{"compound": "reaction TiCpCl* → TiCl* + (Cp)* on Si-terminated C54-TiSi2(111) precovered with 8.8 Si per nm²", "system": "supercell area of 1.36 nm²", "method": "r²SCAN+rVV10//rev-vdW-DF2", "remark": "this method puts whole depositions too far uphill", "ΔrE for separately adsorbed species [eV]": 0.71}
{"compound": "silicon (100) surface, 2×1 dimer reconstruction, with one hydrogen atom on each dimer atom", "system": "reaction SnCl4 → SnCl3* + Cl*, surface cell area 1.18 nm²", "method": "optB88-vdW//r²SCAN+rVV10", "remark": "not checked against measurements", "reaction energy to the adsorbed products, relative to the separated reactants [eV]": -1.10}
{"compound": "Ru(0001), with a quarter layer of O in hcp hollows (2×2)", "system": "reaction HfCl4 → HfCl3* + Cl*, 1.01 nm² cell", "method": "RPBE//r²SCAN+rVV10", "remark": "not checked against measurements", "ΔEr for forming the adsorbed products from the non-interacting reactants, with the surface annealed [eV]": -0.36}
{"compound": "the reaction MoO2(NH2)Cl2* → MoO2(NH2)Cl* + Cl* on Mo/N-terminated β-Mo2N(001)", "method": "optB88-vdW//rev-vdW-DF2", "remark": "this method puts whole depositions too far uphill", "ΔrE for separately adsorbed species [eV]": -1.16}
{"compound": "bare α-Al2O3(0001)", "system": "etch step *OH + *OH → *O + H2O(g) (H2O forming from OH and a neighbouring OH; once the site has reacted with 2 HF), 1.37 nm² cell", "method": "r²SCAN+rVV10", "remark": "not checked against measurements; other bonds change too; the initial surface may have a lower form", "reaction energy to separated products at the most favorable site found [eV]": 2.20}
{"compound": "hydrogenated amorphous SiC with 42 atomic percent hydrogen (simulated as Si40C44H60)", "system": "reaction Si-CH3 + HF → Si-F + CH4 of one molecule with one Si-CH3 bond, at one 1.89 Å bond picked for a low product, with the attacked Si bonded to 4 C, and the leaving C to 3 H and 1 Si at angles of 104°, 109° and 122° to the bond", "method": "PBE0-D3(BJ) on r²SCAN+rVV10 geometries", "remark": "the same calculation in r2SCAN+rVV10 missed its lab check on reaction energies; the glass is a bond-switching model", "reaction energy ΔE (from the isolated molecule and bare glass, byproduct released as gas, negative if favorable) [eV]": -1.68}
{"compound": "pristine (100) surface of TiN", "system": "reaction AlHMe2 → C2H6Al* + H* (by C-H scission, on the surface's metal atoms; AlHMe2 = hydridodimethylaluminium), surface cell area 1.16 nm²", "method": "RPBE//r²SCAN+rVV10", "remark": "not checked against measurements", "reaction energy to the adsorbed products, relative to the separated reactants [eV]": 0.15}
{"compound": "dried amorphous SiO2 surface exposing strained Si sites (free OH density 1.4 nm⁻²)", "system": "reaction HfCl4 → HfCl3* + Cl* (opening one of the surface's Si-O bonds), surface cell area 1.45 nm²", "method": "r²SCAN+rVV10", "remark": "not checked against measurements; one patch of a glass that a learned potential made; the slab has a lower form", "reaction energy to the adsorbed products, relative to the separated reactants [eV]": -2.96}